DFT results

Q: What does r2SCAN meta-GGA give for the (1 0 0) face of kyawthuite (BiO4Sb)?
A: The surface energy is 0.74 J/m2.

Q: What does r2SCAN meta-GGA give for the (10-12) surface of BaZrSi3O9 in P-6c2?
A: The surface energy is 1.37 J/m2.

Q: What does r2SCAN+U give for the (0 1 1) face of columbite-type NiO6V2 in Pbcn, No. 60?
A: The surface energy is 0.83 J/m2.

Task: estimate the r2SCAN meta-GGA result for the (1 1 1) face of BPdPt in Fdd2, No. 43.
Answer: surface energy 1.50 J/m2

Q: What does r2SCAN+rVV10 give for the (1 0 2) face of CdGeP2 chalcopyrite?
A: The surface energy is 0.88 J/m2.

Q: What does r2SCAN meta-GGA give for the (1 1 -3) face of Bi2MgMnO6 in P21/c, No. 14?
A: The surface energy is 1.16 J/m2.

Q: What does r2SCAN meta-GGA give for the (0001) face of Ti4V3 in R-3m, No. 166?
A: The surface energy is 2.05 J/m2.

Q: What does r2SCAN+rVV10 give for the (1 1 -1) face of AgCd2GaS2Se2 in Cm, No. 8?
A: The surface energy is 0.37 J/m2.

Task: estimate the r2SCAN meta-GGA result for the (10-10) face of Ga3MgSc5 in P63/mcm, No. 193.
Answer: surface energy 1.29 J/m2

Task: estimate the r2SCAN meta-GGA result for the (0 1 0) face of C4HfTa3 in Cmmm, No. 65.
Answer: surface energy 1.73 J/m2

Task: estimate the r2SCAN meta-GGA result for the (0001) face of Bi3Ni2 in R-3c, No. 167 (non-spin-polarized).
Answer: surface energy 0.21 J/m2

Q: What does r2SCAN+rVV10 give for the (0001) surface of RbScMo2O8 in P-3m1?
A: The surface energy is 0.32 J/m2.

Q: What does r2SCAN meta-GGA give for the (211) surface of Zn2PI in I-42d?
A: The surface energy is 0.51 J/m2.

Task: estimate the r2SCAN meta-GGA result for the (3 1 -3) face of HgMg3O4 in Cm, No. 8.
Answer: surface energy 1.08 J/m2

Q: What does r2SCAN meta-GGA give for the (0001) face of BRh6Sn4 in P63/mmc, No. 194?
A: The surface energy is 1.46 J/m2.

Task: estimate the r2SCAN+rVV10 result for the (10-11) face of CInSc2 in P63/mmc, No. 194.
Answer: surface energy 1.49 J/m2

Task: estimate the r2SCAN+rVV10 result for the (0 1 0) face of Ba5In4S7Te4 in Imm2, No. 44.
Answer: surface energy 0.33 J/m2

Task: estimate the r2SCAN meta-GGA result for the (1 1 2) face of Cd6Pd in Cmcm, No. 63.
Answer: surface energy 0.74 J/m2

Task: estimate the r2SCAN meta-GGA result for the (1 1 0) face of Ca2O5Y2 in Cmce, No. 64 (remark: may be polar).
Answer: surface energy 1.52 J/m2

Q: What does r2SCAN meta-GGA give for the (010) surface of wurtzite-derived Mg2SbN3 in Cmc21?
A: The surface energy is 1.53 J/m2.

Q: What does r2SCAN meta-GGA give for the (001) surface of Ag4Zn3 in I4/mmm?
A: The surface energy is 0.98 J/m2.

Task: estimate the GGA-PBEsol result for the (0 1 0) face of SbTi2Zr in Cmcm, No. 63.
Answer: surface energy 1.67 J/m2

Q: What does r2SCAN meta-GGA give for the (0 0 1) face of BiO7Y3 in Cmcm, No. 63?
A: The surface energy is 1.12 J/m2.

Q: What does r2SCAN+rVV10 give for the (2 0 -1) face of AsSe3Tl3 in Cm, No. 8 (remark: perhaps lowered by a distortion)?
A: The surface energy is 0.27 J/m2.